DFT results

compound  case  method  remark  result
SiH2I2* → SiH2I* + I* on the Ni-terminated (100) surface of δ-Ni2Si (b < a < c setting) with 5.7 CO/nm² preadsorbed  1.05 nm² cell  harmonic transition-state theory on optB88-vdW//rev-vdW-DF2  the same calculation in rev-vdW-DF2 missed its lab check on clean surfaces' barriers; the layer rearranges into a higher form than its reference, and a lower one may exist  base-10 logarithm of the per-site reverse rate constant in s⁻¹ at 300 °C and unit coverages 2.6; log₁₀ of the reaction probability per gas-surface collision at 300 °C, without blocking by the layer 0.0
dissociation of adsorbed SiH4 into adsorbed SiH3 and H on the Br-covered, Si-terminated TaSi2(10-12) surface (7.9 Br nm⁻²)  1.53 nm² cell  harmonic transition-state theory on RPBE//rev-vdW-DF2  the surface itself rearranges; an adsorbed state may be short-lived; the layer has a lower arrangement that the search missed; the layer rearranges into a higher form than its reference, and a lower one may exist; may include a further rebuilding of the surface; getting through the layer probably has a higher barrier  base-10 logarithm of the per-site reverse rate constant in s⁻¹ at 300 °C and unit coverages 8.3
the reaction H2O2* → OOH* + H* on Ir(111) precovered with 1.9 (MeCp) per nm²  1.61 nm² cell  harmonic transition-state theory on rev-vdW-DF2  this method missed its lab check on clean surfaces' barriers; an adsorbed state may be short-lived  base-10 logarithm of the per-site reverse rate constant in s⁻¹ at 300 °C and unit coverages 7.5
reaction Si3H8* → SiH3SiH2SiH2* + H* on Si-terminated CoSi2(111) precovered with 2.7 Me-amd per nm²  1.49 nm² cell, Me-amd: N,N'-dimethylacetamidinate  harmonic transition-state theory on rev-vdW-DF2  this method missed its lab check on clean surfaces' barriers; the layer rearranges into a lower form than its reference; the layer has a lower arrangement that the search missed  base-10 logarithm of the per-site reverse rate constant in s⁻¹ at 300 °C and unit coverages -0.9
reaction Pt(MeCp)(CH3)3* + O* → Pt(cyclo[C(CH2)CHCHCHCH])(CH3)3* + OH* on Pt(111)  -  harmonic transition-state theory on rev-vdW-DF2  this method missed its lab check on barriers; an adsorbate's ring lies on the surface, and has nearly left its metal  base-10 logarithm of the per-site reverse rate constant in s⁻¹ at 300 °C and unit coverages -2.4
reaction Ru(PhEt)* → Ru(cyclo[C(CHCH3)CHCHCHCHCH])* + H* on Ru(10-11)  PhEt: ethylbenzene  harmonic transition-state theory on rev-vdW-DF2  this method missed its lab check on barriers; an adsorbate's ring lies on the surface, and has nearly left its metal  base-10 logarithm of the per-site reverse rate constant in s⁻¹ at 300 °C and unit coverages 0.9
BBr3* → BBr2* + Br* on Mo(111)  -  harmonic transition-state theory on r2SCAN+rVV10//rev-vdW-DF2  the same calculation in rev-vdW-DF2 missed its lab check on barriers  base-10 logarithm of the per-site reverse rate constant in s⁻¹ at 300 °C and unit coverages 4.6
bond scission in AlH(CH3)2* to give AlH(CH3)* and CH3* on Al-terminated RuAl(100) with a pre-existing Ru adlayer of 22.3 atoms per nm²  1.07 nm² cell  harmonic transition-state theory on rev-vdW-DF2  this method missed its lab check on clean surfaces' barriers; a bond is so stretched that an adsorbate may be little more than its pieces; the program warned about an electronic state; the surface itself rearranges; the layer rearranges into a lower form than its reference; the layer has a lower arrangement that the search missed; the layer is metastable; further bonds break past the saddle  base-10 logarithm of the per-site reverse rate constant in s⁻¹ at 300 °C and unit coverages 7.1